DFT results

GaN, Li interstitial complexed with a Mn dopant on a Ga site (Liᵢ–Mn_Ga), charge +1, spin 2, about C1 symmetry, nucleus: Ga with 4 N at 1.88 to 2.00 Å and 1 Li at 2.33 Å, 3.39 Å from the atom with the most spin | r2SCAN on HSE06 geometries | e²qQ/h for ⁶⁹Ga -24.6 MHz | spin-up minus spin-down electron count in the atom's Voronoi cell 0.015 electrons
beta-Ga₂O₃ (space group C2/m), S dopant on an O site complexed with a Mg dopant on a Ga site (S_O–Mg_Ga), charge 0, spin 1/2, on the O site with 3 Ga at a mean 1.91 Å and the Ga site with 6 O at a mean 2.00 Å, about C1 symmetry, nucleus: Ga with 5 O at 1.93 to 2.08 Å and 1 S at 2.33 Å, 2.33 Å from the atom with the most spin | DD-PBE0 on HSE06 geometries (remark: this charge is never the stable one) | e²qQ/h for ⁶⁹Ga -5.62 MHz | spin-up minus spin-down electron count in the atom's Voronoi cell -0.002 electrons
GaInO$_{4}$Zn (space group P2/m), Tc substitutional on Ga, Ga and Zn ordered in rows, charge +1, spin 3/2, about Cs symmetry, nucleus: Ga with 5 O at 1.86 to 2.21 Å, 3.41 Å from the atom with the most spin, mean of 2 alike | HSE06 | e²qQ/h for ⁶⁹Ga 13.6 MHz | electric field gradient asymmetry parameter 0.77 | spin-up minus spin-down electron count in the atom's Voronoi cell 0.013 electrons | s contribution to the site's PAW-sphere spin magnetisation 0.006 electrons | atomic p spin population ρ_p (PAW sphere) 0.007 electrons | integrated d spin density inside the atomic PAW sphere 0.003 electrons